First-principles data

Within transition-state theory on optB88-vdW//r2SCAN+rVV10, the reaction [C6H6N]* + AlEt3 → Et* + [C6H6N]AlEt2 (AlEt3 = triethylaluminium) at a full inhibitor layer of aniline (bound by aniline → C6H6N* + ½ H2; 5.4 per nm²), less one molecule per cell, on clean Cu(111) surface (1.48 nm² cell, gas at 10 Pa) (remark: not checked against measurements; a lower path may exist; from a constrained structure, not a true saddle; the final products' energy is unknown; with estimated vibrations) is found to have a log10 of the net rate per site in s⁻¹ at 150 °C, ignoring competing reactions of -23.1, a log10 of the net rate per site in s⁻¹ at 250 °C, ignoring competing reactions of -19.0 and a log10 of the net rate per site in s⁻¹ at 350 °C, ignoring competing reactions of -16.2.
Within transition-state theory on r2SCAN+rVV10, the reaction [C2H6N]* + Ru(cymene)(chd) → [C2H6N]Ru(cymene)* + chd (Ru(cymene)(chd) = (1,3-cyclohexadiene)(p-cymene)ruthenium) at a full inhibitor layer of bis(dimethylamino)dimethylsilane (bound by SiMe2(NMe2)2 → SiC4H12N* + C2H6N*; 1.1 per nm²) on bare TiN(100) (1.78 nm² cell, gas at 10 Pa) (remark: not checked against measurements; a spectator ligand has slipped on or left its metal; from a constrained structure, not a true saddle; with estimated vibrations) is found to have a log10 of the net rate per site in s⁻¹ at 150 °C, ignoring competing reactions of -27.2, a log10 of the net rate per site in s⁻¹ at 250 °C, ignoring competing reactions of -22.5 and a log10 of the net rate per site in s⁻¹ at 350 °C, ignoring competing reactions of -19.2.
The reaction Zr(NMe2)4 → Zr(NMe2)3* + NMe2* (Zr(NMe2)4 = tetrakis(dimethylamido)zirconium) at a full inhibitor layer of butanethiol (bound by BuSH → C4H9S* + ½ H2; 6.1 per nm²) on bare W(110) (1.48 nm² cell, gas at 10 Pa) was studied in transition-state theory on optB88-vdW//r2SCAN+rVV10 (remark: not checked against measurements; a surface atom is drawn up, over an unknown barrier; from a constrained structure, not a true saddle; the final products' energy is unknown; with estimated vibrations), where its log10 of the net rate per site in s⁻¹ at 150 °C, ignoring competing reactions equals -99.9, its log10 of the net rate per site in s⁻¹ at 250 °C, ignoring competing reactions equals -82.1 and its log10 of the net rate per site in s⁻¹ at 350 °C, ignoring competing reactions equals -69.9.
The reaction HfCl4 → HfCl3* + Cl* at a full inhibitor layer of 1,3-diisopropylimidazol-2-ylidene (bound by IiPr → C9H15N2* + ½ H2; 1.9 per nm²), less one molecule per cell, on clean Ru(0001) surface (1.57 nm² cell, gas at 10 Pa) was studied in transition-state theory on rev-vdW-DF2//r2SCAN+rVV10 (remark: not checked against measurements; the product can fall back, so it assumes a further step that takes 1 s; with estimated vibrations), where its log10 of the net rate per site in s⁻¹ at 150 °C, ignoring competing reactions equals -0.1, its log10 of the net rate per site in s⁻¹ at 250 °C, ignoring competing reactions equals 0.1 and its log10 of the net rate per site in s⁻¹ at 350 °C, ignoring competing reactions equals 0.1.
The reaction O-H* + Hf(NMe2)4 → O-Hf(NMe2)3* + HNMe2 (Hf(NMe2)4 = tetrakis(dimethylamido)hafnium) at a full inhibitor layer of pyridine (bound by pyridine → pyridine*; 1.9 per nm²) on disordered RuO2 layer on Ru(0001), with 3.8 OH per nm² (a model of ruthenium's native oxide) (1.57 nm² cell, gas at 10 Pa) was studied in transition-state theory on rev-vdW-DF2//r2SCAN+rVV10 (remark: not checked against measurements; its electronic state is in doubt; one patch of a glass that a learned potential made; the reference layer relaxed to a lower form; with estimated vibrations), where its log10 of the net rate per site in s⁻¹ at 150 °C, ignoring competing reactions equals 4.1, its log10 of the net rate per site in s⁻¹ at 250 °C, ignoring competing reactions equals 4.0 and its log10 of the net rate per site in s⁻¹ at 350 °C, ignoring competing reactions equals 3.3.
Within transition-state theory on rev-vdW-DF2//r2SCAN+rVV10, the reaction BuSH → SBu* + H* (by S-H scission, with the H going to the surface's N; BuSH = butanethiol) on distorted cubic TaN(100), bare (1.54 nm² cell, gas at 10 Pa) (remark: this method missed its lab check on sticking probabilities; a structure isn't fully relaxed; its electronic state is in doubt; the ideal slab's distortion is peculiar to this cell; the product can fall back, so it assumes a further step that takes 1 s; with estimated vibrations) is found to have a log10 of the net rate per site in s⁻¹ at 150 °C, ignoring competing reactions of -0.6, a log10 of the net rate per site in s⁻¹ at 250 °C, ignoring competing reactions of -3.0, a log10 of the net rate per site in s⁻¹ at 350 °C, ignoring competing reactions of -4.8 and a log10 of the net rate per site in s⁻¹ at 450 °C, ignoring competing reactions of -6.1.
The reaction AlCl3 → AlCl3* (between the inhibitors) at a full inhibitor layer of butanethiol (bound by BuSH → C4H9S* + ½ H2; 5.9 per nm²), less one molecule per cell, on clean Mo(110) surface (1.54 nm² cell, gas at 10 Pa) was studied in transition-state theory on rev-vdW-DF2//r2SCAN+rVV10 (remark: not checked against measurements; from a constrained structure, not a true saddle; the top may be a constrained point on the way into the layer; with estimated vibrations), where its log10 of the net rate per site in s⁻¹ at 150 °C, ignoring competing reactions equals -2.6, its log10 of the net rate per site in s⁻¹ at 250 °C, ignoring competing reactions equals -2.1 and its log10 of the net rate per site in s⁻¹ at 350 °C, ignoring competing reactions equals -1.7.
Within transition-state theory on HSE06-D3(BJ)//r2SCAN+rVV10, the reaction Hf(NMe2)4 → Hf(NMe2)3* + NMe2* (Hf(NMe2)4 = tetrakis(dimethylamido)hafnium) at a full inhibitor layer of aniline (bound by aniline + OH* → C6H6N* + H2O; 4.6 per nm²), less one molecule per cell, on hydroxylated m-HfO$_2$(-111) (2.3 terminal OH/nm², 2.3 bridging OH/nm²) (1.31 nm² cell, gas at 10 Pa) (remark: not checked against measurements; from a constrained structure, not a true saddle; the final products' energy is unknown; with estimated vibrations) is found to have a log10 of the net rate per site in s⁻¹ at 150 °C, ignoring competing reactions of -50.3, a log10 of the net rate per site in s⁻¹ at 250 °C, ignoring competing reactions of -42.3 and a log10 of the net rate per site in s⁻¹ at 350 °C, ignoring competing reactions of -36.9.
The reaction Ru(dmpd)* + H2 → RuH* + Hdmpd on methylated amorphous SiO2 (a model of SiOCH), with 2.8 Si-CH3 and 1.4 OH per nm², carrying the product of O-H* + Ru(dmpd)2 → O-Ru(dmpd)* + Hdmpd (1.45 nm² cell, gas at 10 Pa) was studied in transition-state theory on ωB97M-V//r2SCAN+rVV10 (remark: not checked against measurements; a spin crossing wasn't calculated; one patch of a glass that a learned potential made; the precursor's own reaction is doubtful; the product can fall back, so it assumes a further step that takes 1 s; the slab may have a lower form), where its log10 of the net rate per site in s⁻¹ at 150 °C, ignoring competing reactions equals -7.8, its log10 of the net rate per site in s⁻¹ at 250 °C, ignoring competing reactions equals -8.5, its log10 of the net rate per site in s⁻¹ at 350 °C, ignoring competing reactions equals -8.9 and its log10 of the net rate per site in s⁻¹ at 450 °C, ignoring competing reactions equals -8.9.
The reaction O-H* + MoCl5 → O-MoCl4* + HCl at a full inhibitor layer of (dimethylamino)trimethylsilane (bound by SiMe3(NMe2) + H* → SiC3H9* + C2H7N; 2.3 per nm²) on hydroxylated rutile SnO2(110), with 4.7 terminal OH and 4.7 bridging OH per nm² (1.29 nm² cell, gas at 10 Pa) was studied in transition-state theory on HSE06-D3(BJ)//r2SCAN+rVV10 (remark: not checked against measurements; a higher saddle may lie on the way; from a constrained structure, not a true saddle; sensitive to the slab's thickness; with estimated vibrations), where its log10 of the net rate per site in s⁻¹ at 250 °C, ignoring competing reactions equals -13.6, its log10 of the net rate per site in s⁻¹ at 400 °C, ignoring competing reactions equals -10.7 and its log10 of the net rate per site in s⁻¹ at 550 °C, ignoring competing reactions equals -8.8.
Within transition-state theory on rev-vdW-DF2//r2SCAN+rVV10, the reaction Ru(EtCp)2 → C14H17Ru* + H* (by C-H scission; Ru(EtCp)2 = bis(ethylcyclopentadienyl)ruthenium) on clean Ir(111) surface (1.02 nm² cell, gas at 10 Pa) (remark: this method missed its lab check on sticking probabilities; a higher saddle may lie on the way; assumes that the H is carried off; crowded by its periodic images; the adsorbed molecule has a nearly broken bond; with estimated vibrations) is found to have a log10 of the net rate per site in s⁻¹ at 150 °C, ignoring competing reactions of 3.7, a log10 of the net rate per site in s⁻¹ at 250 °C, ignoring competing reactions of 4.1, a log10 of the net rate per site in s⁻¹ at 350 °C, ignoring competing reactions of 4.1 and a log10 of the net rate per site in s⁻¹ at 450 °C, ignoring competing reactions of 4.1.
Within transition-state theory on rev-vdW-DF2//r2SCAN+rVV10, the reaction HfCl4 → HfCl3* + Cl* at a full inhibitor layer of butylphosphonic acid (bound by BuPO3H2 → PC4H10O3* + ½ H2; 4.8 per nm²), less one molecule per cell, on bare Pt(111) (1.67 nm² cell, gas at 10 Pa) (remark: not checked against measurements; an unconfirmed saddle; the product can fall back, so it assumes a further step that takes 1 s; the reference layer relaxed to a lower form; with estimated vibrations) is found to have a log10 of the net rate per site in s⁻¹ at 150 °C, ignoring competing reactions of -2.7, a log10 of the net rate per site in s⁻¹ at 250 °C, ignoring competing reactions of -2.0 and a log10 of the net rate per site in s⁻¹ at 350 °C, ignoring competing reactions of -1.5.
Within transition-state theory on ωB97M-V//r2SCAN+rVV10, the reaction APTES → SiC9H23NO3* (in which the surface's N-Si bond parts; APTES = (3-aminopropyl)triethoxysilane) on amorphous Si3N4 with 4.3 NH2 and 4.3 NH per nm² (1.16 nm² cell, gas at 10 Pa) (remark: r2SCAN+rVV10 missed its lab check on sticking probabilities; crowded by its periodic images; its edge-sharing tetrahedra may be unusually reactive; one patch of a glass that a learned potential made; other bonds change too; the product can fall back, so it assumes a further step that takes 1 s; the slab has a lower form) is found to have a log10 of the net rate per site in s⁻¹ at 450 °C, ignoring competing reactions of -5.7.
The reaction MoCl5 → MoCl4* + Cl* at a full inhibitor layer of butanethiol (bound by BuSH + OH* → C4H9S* + H2O; 5.8 per nm²) on hydroxylated (0001) surface of hexagonal La$_2$O$_3$ with 10.0 OH groups per nm² (1.20 nm² cell, gas at 10 Pa) was studied in transition-state theory on rev-vdW-DF2//r2SCAN+rVV10 (remark: not checked against measurements; a structure isn't fully relaxed; a surface atom is drawn up, over an unknown barrier; from a constrained structure, not a true saddle; the final products' energy is unknown; the slab has a lower form; the surface has many forms, and lower ones may exist; with estimated vibrations), where its log10 of the net rate per site in s⁻¹ at 250 °C, ignoring competing reactions equals -35.7, its log10 of the net rate per site in s⁻¹ at 400 °C, ignoring competing reactions equals -28.1 and its log10 of the net rate per site in s⁻¹ at 550 °C, ignoring competing reactions equals -23.2.
The reaction Ru(PhEt)(Et-chd) → Ru(PhEt)* + Et-chd (Ru(PhEt)(Et-chd) = (1-ethyl-1,4-cyclohexadiene)(ethylbenzene)ruthenium) on amorphous MoO$_3$ slab with a surface OH density of 4.1 per nm², modeling the native oxide on molybdenum (1.46 nm² cell, gas at 10 Pa) was studied in transition-state theory on rev-vdW-DF2//r2SCAN+rVV10 (remark: this method missed its lab check on sticking probabilities; a lower path may exist; an upper limit; from a constrained structure, not a true saddle; its electronic state is in doubt; one patch of a glass that a learned potential made; with estimated vibrations), where its log10 of the net rate per site in s⁻¹ at 150 °C, ignoring competing reactions equals 0.2, its log10 of the net rate per site in s⁻¹ at 250 °C, ignoring competing reactions equals 2.6, its log10 of the net rate per site in s⁻¹ at 350 °C, ignoring competing reactions equals 2.8 and its log10 of the net rate per site in s⁻¹ at 450 °C, ignoring competing reactions equals 2.2.
Within transition-state theory on optB88-vdW//r2SCAN+rVV10, the reaction F* + MoCl5 → Cl* + MoFCl4 at a full inhibitor layer of aniline (bound by aniline → aniline*; 0.9 per nm²) on amorphous Al$_2$O$_3$ slab terminated by 7.2 F per nm² (1.11 nm² cell, gas at 10 Pa) (remark: not checked against measurements; from a constrained structure, not a true saddle; one patch of a glass that a learned potential made; the products lie above the transition state; the slab has a lower form; with estimated vibrations) is found to have a log10 of the net rate per site in s⁻¹ at 250 °C, ignoring competing reactions of 1.9, a log10 of the net rate per site in s⁻¹ at 400 °C, ignoring competing reactions of 1.2 and a log10 of the net rate per site in s⁻¹ at 550 °C, ignoring competing reactions of 0.7.